PBEsol+DMFT run on V2Sn2SSe7 (Cm) finished: largest paramagnetic-state d-shell local moment at long times = 0.964 μB, largest instantaneous d-shell moment m_inst = 1.998 μB